| Compound | Case | Theory | Remark | Result |
|---|---|---|---|---|
| Pb-doped ZnO (P63mc, 6.25% of Zn sites substituted, 2.6×10²¹ cm⁻³) | periodically doped with neutral impurities, r2SCAN cell parameters from before doping, excluding SOC | TASK on r2SCAN geometries | not checked against measurements | shift on doping of the lowest level into which the valence band edge splits -0.507 eV; spectral weight of the lowest level into which the valence band edge splits 8 %; shift on doping of the second-lowest level into which the valence band edge splits 0.085 eV; spectral weight of the second-lowest level into which the valence band edge splits 77 % |
| orthorhombic MgZnO<sub>2</sub> (Pmc2₁) doped with Si at 3.12% of the Zn sites, i.e. 6.6×10²⁰ Si per cm³ | long-range-ordered alloy, regularly spaced neutral dopants, constrained to the pristine r2SCAN cell, no SO coupling | LAK on r2SCAN geometries | not checked against measurements | shift on doping of the lowest level into which the valence band edge splits -0.137 eV; spectral weight of the lowest level into which the valence band edge splits 8 %; shift on doping of the second-lowest level into which the valence band edge splits -0.068 eV; spectral weight of the second-lowest level into which the valence band edge splits 26 %; shift on doping of the third-lowest level into which the valence band edge splits 0.076 eV; spectral weight of the third-lowest level into which the valence band edge splits 55 % |